Simulation summary

Q: What does DFT-HSE06 give for the (010) facet of Sc2WBiO8 (scandium tungsten bismuth oxide) (Cmmm, No. 65) (6.9 Å thick film) (remark: doubtful)?
A: The workfunction is 6.26 eV.

Task: estimate the DFT-HSE06 result for the (10-10) facet of CoMoAs2 (cobalt molybdenum arsenide) (P6_3/mmc, No. 194) (8.9 Å thick film).
Answer: workfunction 4.92 eV

Q: What does r²SCAN+SOC give for the (11-20) facet of BaAgSi (barium silver silicide) (P6_3/mmc, No. 194) (8.7 Å thick film)?
A: The workfunction is 3.17 eV.

Task: estimate the DFT-r2SCAN result for the (110) surface of Mg3IrAu2 (P4/mmm) (11.0 Å film).
Answer: workfunction 4.24 eV

Q: What does vdW-DF3-opt1 give for the (100) facet of intermetallic V2Mo5 (C2/m, No. 12) (9.6 Å thick film)?
A: The workfunction is 4.38 eV.

Task: estimate the DFT-r2SCAN result for the (11-20) facet of intermetallic CaPdCuZn (R3m, No. 160) (8.5 Å thick film).
Answer: workfunction 3.85 eV

Q: What does DFT-PBEsol give for the (010) surface of PdNiGeSi (Pmc21) (11.8 Å film)?
A: The workfunction is 4.35 eV.

Task: estimate the DFT-PBEsol result for the (101) surface of CoGe2 (I4/mcm) (9.4 Å film).
Answer: workfunction 4.66 eV

Task: estimate the r²SCAN+SOC result for the (110) facet of intermetallic Ti2MoAu (Fm-3m, No. 225) (8.9 Å thick film).
Answer: workfunction 4.53 eV

Task: estimate the rev-vdW-DF2 result for the (110) facet of GeN2Sr6 (C2/m, No. 12) (9.5 Å thick film).
Answer: workfunction 2.18 eV

Task: estimate the DFT-HSE06 result for the (110) facet of InNiGe (indium nickel germanide) (F-43m, No. 216) (8.4 Å thick film).
Answer: workfunction 4.54 eV

Task: estimate the OFR2 result for the (100) facet of intermetallic RuRh2Pt (I4/mmm, No. 139) (9.5 Å thick film).
Answer: workfunction 5.15 eV